Formula	Symmetry	Case	Functional	Remark	Isotropic HFCC of ²⁹Si [MHz]	Axial spin-dipolar term b of the ²⁹Si A-tensor (A∥ = a_iso + 2b) [MHz]
4H-SiC	P63mc	Ta on Si's site, 4H polytype, charge -1, spin 1, on the quasi-cubic site of Si, about C3v symmetry, nucleus: Si with 4 C at 1.88 to 1.90 Å, 4.54 Å from the atom with the most spin, mean of 3 alike	DD-PBE0 on HSE06 geometries	the isotropic part lacks core polarization	-3.66	-0.10
elemental silicon	-	(N_i–S_Si) defect complex, charge 0, spin 1/2, about Cs symmetry, nucleus: Si with 4 Si at 2.35 to 2.36 Å, 3.87 Å from the atom with the most spin	DD-PBE0 on HSE06 geometries	the cell is far too small for this state; the isotropic part lacks core polarization	-20.6	-0.66